r2SCAN gives CrFe4Co (space group #216) (keeping the CrFe4Pd lattice) a density of states within about 0.2 eV of the Fermi level of 1.274 states/eV per atom, a spin polarisation near the Fermi level of 32.00 % and a largest spin moment on one atom of 3.102 μB.
PET-OMAD-S (machine-learned potential) gives TiAl5 (space group #38) an energy of formation of -0.14 eV/atom.
WC predicts that CaYCuGa (space group F-43m) has a volume of 21.4 Å³/atom.
PBEsol predicts that Ta2NbIr (space group P4/mmm) has an elastic constant C13 of 196.3 GPa, an elastic constant C33 of 338.1 GPa, an elastic constant C44 of 84.67 GPa, a Poisson's ratio (Hill average) of 0.336, a longitudinal speed of sound in a polycrystal of 4.772 km/s and a transverse speed of sound in a polycrystal of 2.372 km/s.
r²SCAN+rVV10 gives NbCrC2 (space group #123) a net moment of 0.62 μB/atom.
SevenNet-l3i5 (machine-learned potential) gives Rb2AsOF5 (space group #107) a lowest optical phonon at the zone centre (negative if imaginary) of 43.75 cm⁻¹.
rev-vdW-DF2 predicts that Fe5Ni (space group P4/mmm) (-1.5% uniaxial strain along [001]) (remark: not the ground state) has a net moment of 2.14 μB/atom.
PBEsol predicts that Zr6Ti4MgAg (space group #139) has an energy of formation of 0.00 eV/atom.
rev-vdW-DF2 predicts that Sr3ZnGa3Si2 (space group P-62m) (remark: doubtful: it includes the strain energy of another functional's geometry) has an energy of formation of -0.36 eV/atom.
r2SCAN predicts that Cs2OsO2F4 (space group #12) (remark: doubtful) has a mean electron mass of 4.31 m_e.
PBEsol gives M-type LuTaO4 (space group C2/c) a shear modulus (Hill average) of 79.13 GPa, a Young's modulus (Hill average) of 205.9 GPa, a Poisson's ratio (Hill average) of 0.301, a longitudinal speed of sound in a polycrystal of 5.306 km/s and a transverse speed of sound in a polycrystal of 2.829 km/s.
LDA predicts that In2GaAlAs4 (space group #25) has a computed band gap of 0.20 eV.
r2SCAN gives Fr2Mn2BrCl5 (space group #38) (+0.8% uniaxial strain parallel to [100]) (remark: not the ground state; without LO-TO splitting) a top optical phonon of 267 cm-1.
PET-OMat-S (machine-learned potential) gives CsRbBi2S4 (space group #5) (applied [100]–[010] shear of +3.6%) (remark: without LO-TO splitting) a top optical phonon of 298 cm-1.
LDA predicts that Sn2Bi2STe4 (space group #164) (remark: without LO-TO splitting) has a top optical phonon of 187 cm-1.
PET-MAD-S 1.6 (machine-learned potential) gives SrMgZnGa2 (space group #119) (+1.5% equibiaxial strain in (110)) a volume of 22.3 Å³/atom.
PBEsol predicts that MgZnO2 (space group P4/nmm) (-3% biaxial strain in the (001) plane) has an energy relative to the unstrained cell of 18.06 meV/atom and a mean in-plane stress, positive in tension of -10.24 GPa.
HSE06 predicts that Rh2MgIn (space group #123) has a lowest optical phonon at the zone centre (negative if imaginary) of 138.3 cm⁻¹.
PBEsol gives CrMoSi3C5 (space group #160) a lowest optical phonon at the zone centre (negative if imaginary) of 87.54 cm⁻¹.
AK13 gives Al3NAs2 (space group #119) (pressurized to 12 GPa) a computed band gap of 1.29 eV.
r2SCAN gives Ge2N2O (space group #36) (-0.8% equibiaxial strain in (001)) (remark: without LO-TO splitting) a top optical phonon of 915 cm-1.
PBEsol predicts that Ca2Zn2Sb2O (space group #194) has a mean electron mass of 0.30 m_e.
SevenNet-l3i5 (machine-learned potential) predicts that BeAg2TiSe4 (space group #121) has a bulk modulus of 52 GPa.
optB88-vdW predicts that MgFeGa (space group #107) (remark: not the ground state) has a net moment of 0.21 μB/atom.
PET-OMat-S (machine-learned potential) gives LaPt2Au (space group #12) (remark: doubtful) a volume of 19.7 Å³/atom.
HSE06 predicts that Ga2AlPSb2 (space group #156) (+1% equibiaxial strain in (10-10)) has a density of states within about 0.2 eV of the Fermi level of 0.015 states/eV per atom, an energy relative to the unstrained cell of 2.109 meV/atom and a mean in-plane stress, positive in tension of 1.270 GPa.
PBEsol gives Mn5S2Te3 (space group #160) (remark: not the ground state) a net moment of 2.30 μB/atom.
r²SCAN+D3(BJ) predicts that BeCdGeS2O2 (space group #5) has a hole mass (harmonic mean over directions) of 0.736 m_e.
MACE-MPA-0 (machine-learned potential) gives NbPdGe (space group #139) (remark: without LO-TO splitting) a top optical phonon of 235 cm-1.
PBEsol gives W2Ta2Si7Ge (space group I4mm) a bulk modulus of 208 GPa.
r2SCAN gives Ruddlesden-Popper Ba2SnO4 (space group I4/mmm) a static permittivity of 17.4.
PBEsol predicts that Cs2Ba2AsSb (space group P4mm) (at 0.5 GPa) (remark: without LO-TO splitting) has a top optical phonon of 122 cm-1.